DFT results

Formula & Case & Functional & Remark & E$_{ads}$ (negative for stable adsorption) [eV] \\
\hline
hexamethyldisiloxane adsorbed on α-cristobalite SiO2(101) with 4.9 single silanols per nm² & coverage 0.61 per nm², intact & rev-vdW-DF2//r²SCAN+rVV10 & the same calculation in r2SCAN+rVV10 missed its lab check & -0.77 \\